Simulation summary

Within DFT (r2SCAN), TaRu5Si4 (P4/mmm) (+0.75% biaxial strain in the (110) plane) is found to have an out-of-plane strain normal to (110) of -0.771 %.

NbWMo2Si8 (P4/mmm) was studied in HISS, where its lowest optical phonon frequency at Γ (imaginary shown as negative) equals 109.8 cm^-1.

SrPbTi2O6 (Pmm2) was studied in MACE-MPA-0 (machine-learned potential), where its arithmetic mean of the Voigt and Reuss shear moduli equals 49.80 GPa, its Hill Young's modulus E_H equals 123.6 GPa, its Voigt-Reuss-Hill Poisson ratio ν_VRH equals 0.241, its longitudinal acoustic velocity (polycrystalline average) equals 4.820 km s⁻¹, its transverse acoustic velocity v_T in polycrystalline form equals 2.815 km s⁻¹ and its Debye temperature derived from elastic moduli equals 396.8 K.

CaZn2Al (R-3m) was studied in DFT-PBEsol, where its room-temperature resistivity equals 20.0 micro-ohm cm.